HfCr6Te (P4/mmm)
functional: r2SCAN+rVV10
theoretical density: 8.30 g cm⁻³
decomposition energy (negative if stable): 366 meV/atom
E$_{coh}$ per atom: 3.80 eV/atom
DOS at E$_F$: 0.53 per eV per atom

vanadium(III) oxyfluoride (Fdd2)
functional: r2SCAN+U
maximum magnetic moment on an individual atom: 1.56 μ_B
magnetisation μ$_{0M}$: 0.00 T
energy by which FM order is favored over the best competing order: -10 meV per magnetic atom